1. tetragonal (P42/nmc) Hf0.5Zr0.5O2 with Sc on 6.25% of the cation sites, compensating vacancies on 1.56% of the O sites and uncompensated vacancies on 3.12% of the O sites, stress-free, one quasi-random Hf15Zr15Sc2O61 cell: r²SCAN (remark: the same calculation in r2SCAN+rVV10 missed its lab check) energy relative to the polar Pca21 phase 21.3 meV per formula unit
2. oxygen-deficient antipolar Pbca HfO₂ with cation fractions of 6.25% Gd and 6.25% Sc compensated by vacancies at 3.12% of the oxygen positions, stress-free, Hf₂₈Gd₂Sc₂O₆₂ SQS supercell, one configuration: DFT-LDA (remark: not checked against measurements) energy relative to the polar Pca21 phase -3.8 meV per formula unit
3. non-polar orthorhombic (Pbcn) HfO2 with Zr on 50% of the cation sites, with the dopants filling adjacent cation planes in turn, normal to the polar phase's c axis, σ = 0, Hf₁₆Zr₁₆O₆₄ supercell: HSE06 on r2SCAN+rVV10 geometries (remark: not checked against measurements) energy relative to the polar Pca21 phase 19.3 meV per formula unit
4. Hf₀.₅Zr₀.₅O₂:Bi (18.8 cat%) in the monoclinic P21/c phase with compensating V_O on 4.69% of sites, stress-free, Hf₁₃Zr₁₃Bi₆O₆₁ SQS supercell, one configuration: DFT-LDA (remark: not checked against measurements) energy relative to the polar Pca21 phase 23.5 meV per formula unit
5. antipolar orthorhombic (Pbca) HfO2 with uncompensated vacancies on 4.69% of the O sites, stress-free, Hf32O61 cell: HSE06 on r2SCAN+rVV10 geometries (remark: not checked against measurements) energy relative to the polar Pca21 phase -13.9 meV per formula unit
6. antipolar orthorhombic (Pbca) ZrO2 with Sr on 3.12% of the cation sites and compensating vacancies on 1.56% of the O sites, stress-free, one quasi-random Zr31SrO63 cell: HSE06 on r2SCAN+rVV10 geometries (remark: not checked against measurements) energy relative to the polar Pca21 phase -7.8 meV per formula unit
7. monoclinic (P21/c) Hf0.5Zr0.5O2 with Nb on 12.5% of the cation sites and compensating vacancies on 3.12% of the cation sites, stress-free, one quasi-random Zr14Hf13Nb4O64 cell: r²SCAN (remark: not checked against measurements) energy relative to the polar Pca21 phase -63.8 meV per formula unit
8. tetragonal (P42/nmc) ZrO2 with Gd on 12.5% of the cation sites, Ge on 6.25% of the cation sites and compensating vacancies on 3.12% of the O sites, stress-free, one quasi-random Zr26Gd4Ge2O62 cell: r²SCAN (remark: the same calculation in r2SCAN+rVV10 missed its lab check; the polar phase is strongly distorted) energy relative to the polar Pca21 phase -45.8 meV per formula unit
9. antipolar orthorhombic (Pbca) ZrO₂ co-doped with 6.25 cat.% Y and 6.25 cat.% Nb, stress-free, Zr₂₈Y₂Nb₂O₆₄ SQS supercell, one configuration: r2SCAN+rVV10 (remark: not checked against measurements) energy relative to the polar Pca21 phase -12.9 meV per formula unit
10. tetragonal (P42/nmc) ZrO2 with Ge on 12.5% of the cation sites, with the dopants clustered on neighbouring sites, stress-free, Zr28Ge4O64 cell: GGA-PBEsol (remark: the same calculation in r2SCAN+rVV10 missed its lab check) energy relative to the polar Pca21 phase -2.3 meV per formula unit
11. tetragonal (P42/nmc) ZrO2 with La on 6.25% of the cation sites, Al on 6.25% of the cation sites and compensating vacancies on 3.12% of the O sites, stress-free, one quasi-random Zr28La2Al2O62 cell: GGA-PBEsol (remark: the same calculation in r2SCAN+rVV10 missed its lab check; the polar phase is strongly distorted; the tetragonal cell is distorted, and is tetragonal only on average) energy relative to the polar Pca21 phase -48.2 meV per formula unit
12. orthorhombic antipolar Hf₀.₅Zr₀.₅O₂ (space group No. 61, Pbca) containing gadolinium on 18.8% of its cation sites and charge-balancing oxygen vacancies on 4.69% of its O sites, stress-free, Hf₁₃Zr₁₃Gd₆O₆₁ SQS supercell, one configuration: r²SCAN (remark: not checked against measurements; the polar phase is strongly distorted; a more distorted form of the stress-free polar phase is lower; the antipolar phase is strongly distorted; a more distorted form of the stress-free antipolar phase is lower) energy relative to the polar Pca21 phase -26.1 meV per formula unit
13. monoclinic (P21/c) Hf0.5Zr0.5O2 with uncompensated vacancies on 3.12% of the O sites, stress-free, one quasi-random Hf16Zr16O62 cell: GGA-PBEsol (remark: not checked against measurements) energy relative to the polar Pca21 phase -42.8 meV per formula unit
14. P21/c monoclinic HfO₂ with 6.25% Al and 3.12% Ce cation-site substitution and 1.56% compensating O-site vacancies, stress-free, Hf₂₉Al₂CeO₆₃ SQS supercell, one configuration: DFT-LDA (remark: not checked against measurements) energy relative to the polar Pca21 phase -37.9 meV per formula unit
15. Ni-doped, O-deficient tetragonal ZrO₂ (P42/nmc) with Ni on 6.25% of cation sites and compensating vacancies on 3.12% of O sites, stress-free, Zr₃₀Ni₂O₆₂ SQS supercell, one configuration: HSE06 on r2SCAN+rVV10 geometries (remark: the same calculation in r2SCAN+rVV10 missed its lab check) energy relative to the polar Pca21 phase -10.0 meV per formula unit
16. oxygen-deficient antipolar Pbca Hf₀.₅Zr₀.₅O₂ with cation fractions of 12.5% Gd and 6.25% Si compensated by vacancies at 3.12% of the oxygen positions, stress-free, Hf₁₃Zr₁₃Gd₄Si₂O₆₂ SQS supercell, one configuration: r2SCAN+rVV10 (remark: not checked against measurements; a more distorted form of the stress-free polar phase is lower) energy relative to the polar Pca21 phase 8.5 meV per formula unit
17. antipolar orthorhombic (Pbca) HfO₂ co-doped with 6.25 cat.% Al and 6.25 cat.% Ta, stress-free, Hf₂₈Al₂Ta₂O₆₄ SQS supercell, one configuration: r²SCAN (remark: not checked against measurements) energy relative to the polar Pca21 phase 6.1 meV per formula unit
18. Er-doped, O-deficient tetragonal HfO₂ (P42/nmc) with Er on 6.25% of cation sites and compensating vacancies on 1.56% of O sites, stress-free, Hf₃₀Er₂O₆₃ SQS supercell, one configuration: HSE06 on r2SCAN+rVV10 geometries (remark: the same calculation in r2SCAN+rVV10 missed its lab check) energy relative to the polar Pca21 phase 39.7 meV per formula unit
19. ZrO₂:Y (6.25 cat%) in the monoclinic P21/c phase with compensating V_O on 1.56% of sites, stress-free, Zr₃₀Y₂O₆₃ SQS supercell, one configuration: HSE06 on r2SCAN+rVV10 geometries (remark: not checked against measurements) energy relative to the polar Pca21 phase -56.9 meV per formula unit
20. P21/c monoclinic HfO₂ with 12.5% Al and 6.25% Ti cation-site substitution and 3.12% compensating O-site vacancies, stress-free, Hf₂₆Al₄Ti₂O₆₂ SQS supercell, one configuration: HSE06 on r2SCAN+rVV10 geometries (remark: not checked against measurements; the polar phase is strongly distorted) energy relative to the polar Pca21 phase -79.8 meV per formula unit
21. Hf₀.₅Zr₀.₅O₂ + 18.8 at.% Ce (cation basis), orthorhombic Pbca, antipolar, stress-free, Hf₁₃Zr₁₃Ce₆O₆₄ SQS supercell, one configuration: r2SCAN+rVV10 (remark: not checked against measurements) energy relative to the polar Pca21 phase -4.2 meV per formula unit
22. HfO₂ (Pbcn, SG 60) with scandium at 12.5% of cation sites, charge neutrality being kept by oxygen vacancies at 3.12% of oxygen sites, stress-free, Hf₂₈Sc₄O₆₂ SQS supercell, one configuration: GGA-PBEsol (remark: not checked against measurements) energy relative to the polar Pca21 phase 78.9 meV per formula unit
23. HfO₂:Lu (12.5 cat%) in the monoclinic P21/c phase with compensating V_O on 3.12% of sites, stress-free, Hf₂₈Lu₄O₆₂ SQS supercell, one configuration: DFT-LDA (remark: not checked against measurements) energy relative to the polar Pca21 phase -30.2 meV per formula unit
24. Ce-doped t-ZrO₂ (P42/nmc, 18.8% Ce on cation sites), stress-free, Zr₂₆Ce₆O₆₄ SQS supercell, one configuration: DFT-LDA (remark: the same calculation in r2SCAN+rVV10 missed its lab check) energy relative to the polar Pca21 phase -30.9 meV per formula unit
25. orthorhombic HfO₂ (Pbcn, nonpolar) doped with 3.12 cation% Al and 1.56 anion% F, stress-free, Hf₃₁AlO₆₃F SQS supercell, one configuration: GGA-PBEsol (remark: not checked against measurements) energy relative to the polar Pca21 phase 50.0 meV per formula unit
26. oxygen-deficient antipolar Pbca HfO₂ with cation fractions of 6.25% La and 6.25% Sc compensated by vacancies at 3.12% of the oxygen positions, stress-free, Hf₂₈La₂Sc₂O₆₂ SQS supercell, one configuration: HSE06 on r2SCAN+rVV10 geometries (remark: not checked against measurements) energy relative to the polar Pca21 phase -8.2 meV per formula unit
27. Ti-doped t-HfO₂ (P42/nmc, 6.25% Ti on cation sites), stress-free, Hf₃₀Ti₂O₆₄ SQS supercell, one configuration: GGA-PBEsol (remark: the same calculation in r2SCAN+rVV10 missed its lab check) energy relative to the polar Pca21 phase 57.5 meV per formula unit
28. HfO₂:Pb (9.38 cat%) in the monoclinic P21/c phase with compensating V_O on 4.69% of sites, stress-free, Hf₂₉Pb₃O₆₁ SQS supercell, one configuration: r2SCAN+rVV10 (remark: not checked against measurements) energy relative to the polar Pca21 phase -6.2 meV per formula unit
29. monoclinic (P21/c) Hf0.5Zr0.5O2 with Yb on 6.25% of the cation sites and compensating vacancies on 1.56% of the O sites, stress-free, one quasi-random Hf15Zr15Yb2O63 cell: r²SCAN (remark: not checked against measurements) energy relative to the polar Pca21 phase -47.4 meV per formula unit
30. Lu-doped, O-deficient tetragonal Hf₀.₅Zr₀.₅O₂ (P42/nmc) with Lu on 12.5% of cation sites and compensating vacancies on 3.12% of O sites, stress-free, Hf₁₄Zr₁₄Lu₄O₆₂ SQS supercell, one configuration: GGA-PBEsol (remark: the same calculation in r2SCAN+rVV10 missed its lab check) energy relative to the polar Pca21 phase -8.4 meV per formula unit
31. orthorhombic antipolar HfO₂ (space group No. 61, Pbca) containing barium on 9.38% of its cation sites and charge-balancing oxygen vacancies on 4.69% of its O sites, stress-free, Hf₂₉Ba₃O₆₁ SQS supercell, one configuration: DFT-LDA (remark: not checked against measurements; a more distorted form of the stress-free polar phase is lower) energy relative to the polar Pca21 phase -37.9 meV per formula unit
32. B-doped, O-deficient tetragonal HfO₂ (P42/nmc) with B on 12.5% of cation sites and compensating vacancies on 3.12% of O sites, stress-free, Hf₂₈B₄O₆₂ SQS supercell, one configuration: HSE06 on r2SCAN+rVV10 geometries (remark: the same calculation in r2SCAN+rVV10 missed its lab check; the tetragonal cell is distorted, and is tetragonal only on average) energy relative to the polar Pca21 phase 90.6 meV per formula unit